DFT results

Task: estimate the r²SCAN result for an ordered alloy with vanadium at a site fraction x = 1/16 on the ruthenium sublattice of Ru in P63/mmc (neutral Ru15V cell of symmetry P-6m2, in tension along [0001], other stresses relaxed).
Answer: transverse strain along [2-1-10] at 10.5% tensile strain -1.8 %, transverse strain along [2-1-10] at 11.1% tensile strain -1.9 %, transverse strain along [2-1-10] at 12.5% tensile strain -2.2 % and transverse strain along [2-1-10] at 15% tensile strain -2.8 %

Task: estimate the r²SCAN result for an ordered alloy with Si on 1 of 16 Cu sites in Cu in Fm-3m (neutral Cu15Si cell of symmetry Im-3m, in tension along [110], other stresses relaxed).
Answer: transverse strain along [001] at 1% tensile strain -0.9 %, transverse strain along [001] at 2.5% tensile strain -2.2 %, transverse strain along [001] at 5% tensile strain -4.6 %, transverse strain along [001] at 6.2% tensile strain -5.9 %, transverse strain along [001] at 6.9% tensile strain -6.6 % and transverse strain along [001] at 7.5% tensile strain -7.3 %

Task: estimate the GGA-PBEsol result for Ni in Fm-3m (in tension along [100], other stresses relaxed) (remark: past the first instability in PBEsol).
Answer: transverse strain perpendicular to the loading direction and to [010] at 30% tensile strain -5.9 %, transverse strain perpendicular to the loading direction and to [010] at 32.5% tensile strain -6.2 %, transverse strain perpendicular to the loading direction and to [010] at 35% tensile strain -6.3 %, transverse strain perpendicular to the loading direction and to [010] at 37.5% tensile strain -6.5 %, transverse strain perpendicular to the loading direction and to [010] at 40% tensile strain -6.7 % and transverse strain perpendicular to the loading direction and to [010] at 42.5% tensile strain -6.9 %

Task: estimate the r²SCAN result for Mo3Al in Pm-3n (Cr3Si-type structure, in tension along [100], other stresses relaxed) (remark: past the first instability in r2SCAN).
Answer: transverse strain perpendicular to the loading direction and to [010] at 35% tensile strain -4.9 %

Task: estimate the r²SCAN result for TaAl3 in I4/mmm (D022 structure, under a constant hydrostatic pressure of 8 GPa, in tension along [001], other stresses relaxed, stress and strain counted from the hydrostatic state).
Answer: transverse strain perpendicular to the loading direction and to [100] at 1% tensile strain -0.2 %, transverse strain perpendicular to the loading direction and to [100] at 2.5% tensile strain -0.4 %, transverse strain perpendicular to the loading direction and to [100] at 5% tensile strain -0.7 %, transverse strain perpendicular to the loading direction and to [100] at 7.5% tensile strain -1.0 %, transverse strain perpendicular to the loading direction and to [100] at 10% tensile strain -1.3 % and transverse strain perpendicular to the loading direction and to [100] at 12.5% tensile strain -1.5 %

Q: What does r²SCAN give for W in Pm-3n (A15 structure, in tension along [110], other stresses relaxed)?
A: The transverse strain perpendicular to the loading direction and to [001] at 1% tensile strain is -0.5 %, the transverse strain perpendicular to the loading direction and to [001] at 2.5% tensile strain is -1.3 %, the transverse strain perpendicular to the loading direction and to [001] at 5% tensile strain is -2.5 %, the transverse strain perpendicular to the loading direction and to [001] at 7.5% tensile strain is -3.5 %, the transverse strain perpendicular to the loading direction and to [001] at 10% tensile strain is -4.4 % and the transverse strain perpendicular to the loading direction and to [001] at 12.5% tensile strain is -5.3 %.

Q: What does r²SCAN give for Pt in Fm-3m (in tension along [111], other stresses relaxed) (remark: a lower, probably false magnetic state was set aside; past the first instability in r2SCAN)?
A: The transverse strain perpendicular to the loading direction and to [1-10] at 20% tensile strain is -4.2 %, the transverse strain perpendicular to the loading direction and to [1-10] at 22.5% tensile strain is -4.4 %, the transverse strain perpendicular to the loading direction and to [1-10] at 25% tensile strain is -4.6 %, the transverse strain perpendicular to the loading direction and to [1-10] at 27.5% tensile strain is -4.8 % and the transverse strain perpendicular to the loading direction and to [1-10] at 30% tensile strain is -5.0 %.

Task: estimate the r²SCAN result for WC in P-6m2 (WC-type structure, under a constant hydrostatic tension of 2 GPa, in tension along [0001], other stresses relaxed, stress and strain counted from the hydrostatic state) (remark: past the first instability in r2SCAN).
Answer: transverse strain perpendicular to the loading direction and to [2-1-10] at 12.5% tensile strain -1.8 %, transverse strain perpendicular to the loading direction and to [2-1-10] at 15% tensile strain -2.0 %, transverse strain perpendicular to the loading direction and to [2-1-10] at 17.5% tensile strain -2.3 %, transverse strain perpendicular to the loading direction and to [2-1-10] at 20% tensile strain -2.6 %, transverse strain perpendicular to the loading direction and to [2-1-10] at 22.5% tensile strain -3.0 % and transverse strain perpendicular to the loading direction and to [2-1-10] at 25% tensile strain -3.4 %

Q: What does r²SCAN give for GaSb in F-43m (in tension along [111], other stresses relaxed) (remark: past the first instability in r2SCAN)?
A: The transverse strain perpendicular to the loading direction and to [1-10] at 15% tensile strain is -1.4 %, the transverse strain perpendicular to the loading direction and to [1-10] at 16% tensile strain is -1.4 %, the transverse strain perpendicular to the loading direction and to [1-10] at 17.5% tensile strain is -1.4 % and the transverse strain perpendicular to the loading direction and to [1-10] at 20% tensile strain is -1.3 %.

Q: What does r²SCAN give for HfB2 in P6/mmm (AlB2-type structure, in tension along [0001], other stresses relaxed)?
A: The transverse strain perpendicular to the loading direction and to [2-1-10] at 15% tensile strain is -2.0 %, the transverse strain perpendicular to the loading direction and to [2-1-10] at 17.5% tensile strain is -2.2 %, the transverse strain perpendicular to the loading direction and to [2-1-10] at 20% tensile strain is -2.4 %, the transverse strain perpendicular to the loading direction and to [2-1-10] at 22.5% tensile strain is -2.6 %, the transverse strain perpendicular to the loading direction and to [2-1-10] at 25% tensile strain is -2.7 % and the transverse strain perpendicular to the loading direction and to [2-1-10] at 27.5% tensile strain is -2.8 %.

Q: What does r²SCAN give for MgAl2O4 in Fd-3m (spinel structure, in tension along [110], other stresses relaxed)?
A: The transverse strain perpendicular to the loading direction and to [001] at 1% tensile strain is 0.1 %, the transverse strain perpendicular to the loading direction and to [001] at 2.5% tensile strain is 0.2 %, the transverse strain perpendicular to the loading direction and to [001] at 5% tensile strain is 0.4 %, the transverse strain perpendicular to the loading direction and to [001] at 7.5% tensile strain is 0.7 %, the transverse strain perpendicular to the loading direction and to [001] at 10% tensile strain is 1.0 % and the transverse strain perpendicular to the loading direction and to [001] at 12.5% tensile strain is 1.2 %.

Q: What does r²SCAN give for InAs in F-43m (under a constant hydrostatic pressure of 8 GPa, in tension along [100], other stresses relaxed, stress and strain counted from the hydrostatic state)?
A: The transverse strain perpendicular to the loading direction and to [010] at 15% tensile strain is -5.3 % and the transverse strain perpendicular to the loading direction and to [010] at 17.5% tensile strain is -6.1 %.

Task: estimate the r²SCAN result for HfSi2 in Cmcm (C49 structure, axes c < a < b, in tension along [010], other stresses relaxed).
Answer: transverse strain perpendicular to the loading direction and to [100] at 30% tensile strain -5.3 %

Task: estimate the r²SCAN result for a periodically ordered alloy containing 1 Sn_Al per 8 Al lattice sites in AlN in P63mc (wurtzite structure, neutral Al7SnN8 cell of symmetry Cm, in tension along [0001], other stresses relaxed) (remark: the cell distorts with no load, and only one orientation of that was followed).
Answer: transverse strain perpendicular to the loading direction and to [-12-10] at 11.9% tensile strain -1.8 % and transverse strain perpendicular to the loading direction and to [-12-10] at 12.5% tensile strain -1.8 %

Q: What does r²SCAN give for a periodically ordered alloy containing 1 B_In per 8 In lattice sites in InP in F-43m (neutral In7BP8 cell of symmetry F-43m, in tension along [111], other stresses relaxed) (remark: the structure may change to another form before the highest stress)?
A: The transverse strain perpendicular to the loading direction and to [1-10] at 20.3% tensile strain is -2.2 %, the transverse strain perpendicular to the loading direction and to [1-10] at 21.4% tensile strain is -2.2 %, the transverse strain perpendicular to the loading direction and to [1-10] at 22.8% tensile strain is -2.2 % and the transverse strain perpendicular to the loading direction and to [1-10] at 25.3% tensile strain is -2.1 %.

Task: estimate the r²SCAN result for MgO in Fm-3m (in tension along [100], other stresses relaxed) (remark: past the first instability in r2SCAN).
Answer: transverse strain perpendicular to the loading direction and to [010] at 10% tensile strain -1.9 %